Formula  Space group  Theory  Result
cubic Eu₂H₆Ru  No. 225  DFT-r2SCAN  net magnetic moment μ 1.56 Bohr magnetons per atom
monoclinic F₆FrIr  No. 12  DFT-r2SCAN  EFG V_zz (Fr) 12.0 ×10²¹ V/m²; EFG asymmetry (Fr) 0.43
orthorhombic GaTa₂Zr  No. 63  DFT-r2SCAN  cell volume per atom 18.8 Å³ per atom
cubic GeHfRu₂  No. 225  DFT-r2SCAN  Ru 4d orbital occupancy per atom 7.5; Ru 4d-band center vs. E_F (occupied states) -3.22 eV; Hf 5d orbital occupancy per atom 2.9; Hf 5d-band center vs. E_F (occupied states) -3.80 eV; Ge 4s orbital occupancy per atom 1.3; Ge 4s-band center vs. E_F (occupied states) -10.45 eV
YMg3Pd4  P4/mmm  DFT-r2SCAN  modulus of rigidity (G) 34.2 GPa; elastic modulus 92.0 GPa; ν 0.35; mass density 7.05 g/cm³; bulk modulus of elasticity 99.0 GPa; A_U 1.3
hexagonal Bi₂PdSr₆  No. 189  r2SCAN+rVV10  magnetic polarization J 0.023 T; spin polarization P at the Fermi energy -61 %
orthorhombic Cs₂Nb₄O₁₁  No. 74  DFT-r2SCAN  formation enthalpy -2.85 eV per atom
GaCrTaO6  P42nm  r2SCAN+U  average QTAIM charge of Ga 2.05 e; average QTAIM charge of Cr 2.13 e; average QTAIM charge of Ta 3.06 e; average QTAIM charge of O -1.21 e